DFT results

## 2H-gallium arsenide
PBEsol results
remark: doubtful
density: 5.218 g/cm3
lab value: GaAs (F-43m): density 5.32 g/cm³ (semi-insulating)

## FeVO4 in F222
PBE results
density: 4.260 g/cm3
mean nearest-neighbour (NN) spacing: 1.890 Å
unit-cell edge length a: 5.218 Å
length of lattice vector b: 5.219 Å
lattice constant c: 9.778 Å
V-site bond length averaged over the 6 nearest neighbours: 1.882 Å
lab value: FeVO4 (P-1): density 3.68 g/cm³

## T′-lanthanum cuprate
PBEsol results
density: 6.865 g/cm3
mean nearest-neighbour (NN) spacing: 2.194 Å
unit-cell edge length a: 3.962 Å
lattice constant c: 12.49 Å
La-site bond length averaged over the 8 nearest neighbours: 2.533 Å
lab value: a = 3.79, c = 13.19 Å (K2NiF4 type, oxygen excess delta, non-superconducting); La2CuO4 (Cmce): density 7.03 g/cm³ (single crystal, annealed in N2)

## ScGaAlN$_{3}$ in Cmcm
PBE results
density: 5.048 g/cm3
mean nearest-neighbour (NN) spacing: 2.038 Å
unit-cell edge length a: 4.376 Å
length of lattice vector b: 12.61 Å
lattice constant c: 4.380 Å

## Ag$_{2}$InSb in Pmma
PBE results
density: 7.818 g/cm3
mean nearest-neighbour (NN) spacing: 2.871 Å
unit-cell edge length a: 5.668 Å
length of lattice vector b: 4.352 Å
lattice constant c: 7.789 Å
Ag-site bond length averaged over the 8 nearest neighbours: 2.900 Å

## CSi$_{2}$ in P3m1
r2SCAN results
density: 2.963 g/cm3
mean nearest-neighbour (NN) spacing: 1.984 Å
unit-cell edge length a: 3.049 Å
lattice constant c: 18.99 Å
C-site bond length averaged over the 4 nearest neighbours: 1.850 Å

## fcc silver
r2SCAN results
density: 10.36 g/cm3
mean nearest-neighbour (NN) spacing: 2.903 Å
unit-cell edge length a: 4.105 Å
Ag-site bond length averaged over the 12 nearest neighbours: 2.903 Å
lab value: density 10.5 g/cm³ (pure), a = 4.08 Å

## Ni$_{5}$Co$_{3}$Al$_{8}$ in Pmmm
PBEsol results
density: 6.153 g/cm3
mean nearest-neighbour (NN) spacing: 2.461 Å
unit-cell edge length a: 2.852 Å
length of lattice vector b: 5.693 Å
lattice constant c: 11.40 Å
average distance from the Ni site to the atoms in its nearest-neighbour shell: 2.562 Å